## Zn₃PdRh₂ in No. 123, at 8 GPa
PBEsol results
mean atomic volume: 12.8 Å^3/atom

## YMg₅ in No. 10
r2SCAN results
electronic density of states near the Fermi level (within about 0.4 eV): 0.565 states/eV per atom

## In₅NP₃As in No. 160
HSE06 results
calculated bandgap energy: 0.00 eV

## RuW₄NbC₆ in No. 187
PBEsol results
minimum optical phonon frequency ω_min at the Γ point (imaginary modes negative): 69.50 cm-1
phonon-induced electrical resistivity parallel to the basal plane at room temperature: 24.65 μΩ-cm
phonon resistivity ρ_ph parallel to c at room temperature: 498.5 μΩ-cm
electronic mean free path at room temperature: 5.096 nm